First-principles data

| compound | system | method | remark | defect charge transition energy (+2/+1) above the valence band edge of orthorhombic Hf0.5Zr0.5O2 [eV] | adiabatic (+2/+1) trap level below the orthorhombic Hf0.5Zr0.5O2 conduction band [eV] | (+2/+1) charge transition level above the VBM of amorphous Al2O3 [eV] | trap depth below the conduction band of amorphous Al2O3, +2/+1 transition [eV] |
|---|---|---|---|---|---|---|---|
| vacant O site near the interface of orthorhombic-phase Hf0.5Zr0.5O2(100) on amorphous Al2O3 | interface 1, depth 3.4 Å into a-Al2O3, 3 aluminum neighbors | HSE06 | one site in one model; a metastable level; the defect moves or rebonds away from this site; a lower structure may be missing; this method missed its lab check | 5.39 | 0.17 | 4.94 | 0.50 |